DFT results

A surface Al atom (bonded to F and 3 N; 1.7 Å below the adsorbate-free surface's top heavy atom) beside intact adsorbed EtSH on AlN(0001), with three F for every four top Al atoms (coverage 1.00 per nm²) was studied in r2SCAN+rVV10 (remark: the slab has an unscreened polarization field; a bond of the surface opens), where its interatomic distance between bonded Al and F atoms equals 1.66 Å, its distance from Al to its nearest bonded N neighbour equals 1.89 Å and its longest Al-N bond distance equals 1.91 Å.